- In₅Ga₂Sb₇ (space group I4̄m2): DFT-PBEsol formation energy per atom -0.07 eV per atom
- rhombohedral Al₄C₃, uniaxially strained by -4.5% along [11̄00]: DD-r2SCANH theoretical electronic band gap 1.75 eV [measured: unstrained Al4C3 (R-3m): band gap = 2.0 eV (approximate value)]
- CsGaH2 (space group Cmcm): hybrid DFT (HSE06) theoretical direct gap E_g,dir 1.682 eV
- BaCaSb (space group P4/nmm): WC atomic volume 35.6 Å³ per atom
- Rb₂SBr₄I₂ (space group C2/m): hybrid DFT (HSE06) (remark: doubtful: it includes the strain energy of another functional's geometry) formation energy per atom -0.79 eV per atom
- Ti₄RhPd (space group P4/mmm): PET-OMat-S (machine-learned potential) bulk modulus K 143 GPa
- BePbPAs (space group I2₁2₁2₁): PET-OMAD-S (machine-learned potential) atomic volume 21.6 Å³ per atom
- Ba₂AlTaO₆ (space group Fm3̄m), at 8 GPa: r2SCAN+D3(BJ)-ATM lowest zone-centre optic mode frequency (negative when imaginary) 151.6 cm-1, average high-frequency dielectric constant 4.344, directionally averaged long-wavelength refractive index 2.084, linear birefringence (e-ray index minus o-ray index) 0.000
- Na₃PSe₄ (space group Pmn2₁): DFT-PBEsol atomic volume 29.6 Å³ per atom
- Mg₂H₂O₃ (space group P3̄m1), uniaxially strained by -3% along [112̄0]: DFT (LDA) (remark: without LO-TO splitting) top zone-centre optical mode 3800 cm-1
- Rb₂PbF₂Cl₂ (space group I4/mmm): r2SCAN+rVV10+SOC electron effective mass 0.65 m0
- RbLi₂AsBr₆ (space group R3̄): r2SCAN+SOC electron effective mass 1.26 m0